compound; symmetry; case; theory; average nearest-neighbour interatomic distance [angstrom]; film thickness t from the outermost nuclear positions [angstrom]; minimum interatomic distance [angstrom]
Li3AgPCl; R3m, No. 160; (11-20) slab, t_film = 7.1 Å; PBEsol; 2.405; 6.554; 2.329